Calculated properties

Calculations on CaZn₂Al₃ (space group P6/mmm) with DFT-r2SCAN yield a reflectivity (450 nm) of 70 %, a reflectivity (550 nm) of 65 %, a reflectivity (633 nm) of 69 % and a reflectivity (650 nm) of 68 %. Calculations on NaSrYCl₆ (space group P-31c) with DFT-HSE06 yield a calculated direct band gap of 6.39 eV and a calculated band-gap energy (incl. SOC) of 6.25 eV. With DFT-HSE06, we obtain for CuNbSe₂ (space group P6₃mc) a calculated band gap of 0.3 eV. Calculations on Ba3Sn2As4 (space group C2/c) with r2SCAN+rVV10 yield an effective electron mass in the b direction of 0.24 m0, an electron m* at 12° relative to the a axis of 0.50 m0 and an electron effective mass at 12° from the normal to the ab plane of 3.9 m0. Calculations on Ti₂VGe (space group P4/mmm) with DFT-r2SCAN yield a minimum Ti–V interatomic distance of 2.73 Å and a minimum Ti–Ge interatomic distance of 2.74 Å. With DFT-r2SCAN, we obtain for YCuSi₂ (space group P2₁/m) a g(E_F) of 0.16 per eV per atom. Calculations on Ca₂Rh₃Ir₂B₄ (space group Fmmm) with DFT-r2SCAN yield a g(E_F) of 0.36 per eV per atom. Calculations on FrPd₂S₃ (space group R-3m) with r2SCAN+SOC yield a VB spin splitting of 0.00 meV, a valence-band spin-splitting strength α_v of 0.00 eV Å, a spin splitting of the conduction band of 0.00 meV and a linear spin-splitting coefficient of the conduction band of 0.00 eV Å. Calculations on Ca₂Rh₂Sn (space group C2/c) with DFT-r2SCAN yield a rhodium 4d occupation number per atom of 8.7, a normalized first moment of the occupied Rh 4d projected density of states about E_F of -2.05 eV, a tin 5s occupation number per atom of 1.5, a normalized first moment of the occupied Sn 5s projected density of states about E_F of -7.72 eV, a tin 5p occupation number per atom of 3.1 and a normalized first moment of the occupied Sn 5p projected density of states about E_F of -2.90 eV. Calculations on Mg₃TiTa₃N₈ (space group R-3m) with DFT-r2SCAN yield a bulk modulus B_0 of 204 GPa. Calculations on Tl3IrF6 (space group Immm) with r2SCAN shifted to the HSE06 gap yield a threshold energy for direct absorption of 1 per micrometer of 3.49 eV, a calculated onset–gap separation (E_onset − E_gap) of 0.15 eV, a threshold energy for direct absorption of 10 per micrometer of 5.88 eV, a linear absorption coefficient (direct transitions, 589 nm) of 0.00 per μm and a theoretical maximum power conversion efficiency of a 0.5 μm thick solar cell from direct absorption of 1.3 %. With r2SCAN+rVV10, we obtain for K₃Au₃Sb₂ (space group R-3m) a rigidity modulus of 11.8 GPa, a Young's modulus (Y) of 30.8 GPa, a Poisson's ratio ν of 0.30, a density of 6.71 g/cc, a B of 25.3 GPa and an A_U of 1.6. Calculations on Ba₂IrO₆ (space group Fm-3m) with DFT-r2SCAN (remark: metallic, and in good metals electrons carry most of the heat) yield a ratio of bulk to shear moduli (K/G) of 2.71, a longitudinal wave velocity of 3.73 km s⁻¹, a transverse elastic wave velocity v_t of 1.86 km s⁻¹, a Debye sound velocity v_D of 2.08 km s⁻¹, a T_Debye of 250 K and a lower limit of lattice thermal conductivity of 0.68 W/(m K). With r2SCAN shifted to the HSE06 gap, we obtain for CsLiCd₃O₄ (space group Cm) a n(589 nm) at 14° from c of 2.16, a refractive index for 589 nm light polarised parallel to the b-axis of 2.19 and an index of refraction at 29° to the a-axis for a wavelength of 589 nm of 2.23. Calculations on TmAuIn (space group P-62m) with DFT-r2SCAN yield a worst-axis resistivity scaling figure of merit ρ_0 × λ of 70.9 ×10⁻¹⁶ Ω m². Calculations on Nb₂FeB₂ (space group P4/mbm) with DFT-r2SCAN yield an average net Bader charge per Nb atom of 1.25 e, an average net Bader charge per Fe atom of -0.09 e and an average net Bader charge per B atom of -1.21 e. Calculations on La4Ir3Ga (space group Pmm2) with DFT-r2SCAN yield a worst-axis resistivity scaling figure of merit ρ_0 × λ of 40.0 ×10⁻¹⁶ Ω m². With r2SCAN+rVV10, we obtain for SrCa2YSe4 (space group P2/m) a strontium 4d density of states at the Fermi energy per eV per strontium atom of 0.27, a calcium 3d density of states at the Fermi energy per eV per calcium atom of 0.25, an yttrium 4d density of states at the Fermi energy per eV per yttrium atom of 0.98 and a selenium 4p density of states at the Fermi energy per eV per selenium atom of 0.037. Calculations on SrFeRhSi₂ (space group I-4m2) with DFT-r2SCAN yield a formation energy from the elements of -0.6 eV atom⁻¹. With DFT-r2SCAN, we obtain for NbV₂Si (space group Cmcm) a reflectivity (450 nm) of 51 %, a reflectivity (550 nm) of 53 %, a reflectivity (633 nm) of 55 % and a reflectivity (650 nm) of 55 %. With DFT-r2SCAN, we obtain for Zr2Ta (space group C2/m) an ε_1 at 633 nm of -4.6 and an imaginary part of the relative permittivity at 633 nm of 20. Calculations on Cs3AsO3S (space group P21/m) with r2SCAN+rVV10 yield a rigidity modulus of 13.6 GPa, a Young's modulus (Y) of 35.0 GPa, a Poisson's ratio ν of 0.29, a density of 4.55 g/cc, a B of 26.7 GPa and an A_U of 0.25. Calculations on Sc₄P₃ (space group R-3m) with DFT-r2SCAN yield a scandium 3d occupation number per atom of 1.8, a normalized first moment of the occupied Sc 3d projected density of states about E_F of -2.49 eV, a phosphorus 3p occupation number per atom of 4.1 and a normalized first moment of the occupied P 3p projected density of states about E_F of -3.22 eV. With DFT-r2SCAN, we obtain for Mn6C2N (space group P-31m) a minimum Mn–C interatomic distance of 1.97 Å and a minimum Mn–N interatomic distance of 1.98 Å. With DFT-r2SCAN, we obtain for Cu₁₄AuSn (space group Amm2) an intraband plasma frequency of 6.55 eV, a √⟨v_F²⟩ of 8.14 ×10⁵ m/s, a product of resistivity and mean free path of 9.97 ×10⁻¹⁶ Ω m², a lowest plasma frequency ω_p of 6.42 eV, a plasma frequency along the direction where it is highest of 6.62 eV and a resistivity scaling figure of merit ρλ for the best axis of 9.77 ×10⁻¹⁶ Ω m². Calculations on HgIn₂SnI₄ (space group C2/m) with r2SCAN+rVV10 yield a m_e* of 0.31 m0. Calculations on Sr2IrO4 (space group I4/mmm) with DFT-HSE06 yield a calculated band gap of 0.0 eV. Experimentally, Sr2IrO4 (I41/acd) has a band gap of 0.24 eV. With r2SCAN+rVV10, we obtain for Cs₄Y₃USe₈ (space group R-3m) an average net Bader charge per Cs atom of 0.77 e, an average net Bader charge per Y atom of 1.97 e, an average net Bader charge per U atom of 1.86 e and an average net Bader charge per Se atom of -1.36 e. Calculations on C10H4Cl5NO2S (space group P-1) with r2SCAN+rVV10 yield an electron effective mass m_e* (8° off the b-axis) of 5.3 m0, an electron effective mass at 8° from the normal to the ab plane of 20 m0 and an electron effective mass m* parallel to the reciprocal axis a* of 48 m0. With DFT-r2SCAN, we obtain for Cu2GaSeS2 (space group Cc) a volume per atom of 19 Å³/atom. Calculations on TiVZn₆ (space group P4/mmm) with DFT-r2SCAN yield a calculated band gap of 0.0 eV. With r2SCAN shifted to the HSE06 gap, we obtain for LaGe₃N₅ (space group P2₁2₁2₁) an index of refraction along a at a wavelength of 589 nm of 2.34, a refractive index for 589 nm light polarised parallel to the b-axis of 2.32 and a refractive index n in the crystallographic c direction at λ = 589 nm of 2.33.